Computed values

Calculations on the splitting of adsorbed SiHCl₃ into adsorbed SiCl₃ and one hydrogen adatom on Si-terminated NbSi₂(101̄2) with silicon predeposited at an areal density of 13.7 atoms/nm² (supercell area of 1.53 nm²) with rev-vdW-DF2 (remark: this method missed its lab check on clean surfaces' barriers; the layer has a lower arrangement that the search missed; the surface itself rearranges) yield a barrier height from the adsorbed reactant to the transition state of 0.61 eV and an energy of the activated complex relative to the reactant in the gas phase of 0.12 eV.

Calculations on the reaction AlH2(iPr-amd)* → AlH2* + iPr-amd* on Al-terminated Ni2Al3(10-11) (iPr-amd: N,N'-diisopropylacetamidinate) with RPBE//rev-vdW-DF2 yield a barrier height from the adsorbed reactant to the transition state of 0.71 eV and an energy of the activated complex relative to the reactant in the gas phase of 0.51 eV.

Calculations on HCOOH* → HCOO* + H* on Cp-precovered Ru(0001) (1.9 Cp/nm²) (supercell area of 1.59 nm²) with optB88-vdW//rev-vdW-DF2 (remark: the same calculation in rev-vdW-DF2 missed its lab check on clean surfaces' barriers) yield a barrier height from the adsorbed reactant to the transition state of 0.13 eV and a reverse reaction barrier with respect to separately adsorbed products of 1.49 eV.

With rev-vdW-DF2, we obtain for the reaction Mo((CH3)3CN)2(N(CH3)2)2* → Mo(CH3C(CH2)(CH3)N)((CH3)3CN)(N(CH3)2)2* + H* on Mo(110) precovered with 5.7 CH3 per nm² (1.75 nm² cell) (remark: this method missed its lab check on clean surfaces' barriers; getting through the layer probably has a higher barrier) a barrier height from the adsorbed reactant to the transition state of 0.94 eV and an energy of the activated complex relative to the reactant in the gas phase of 0.10 eV.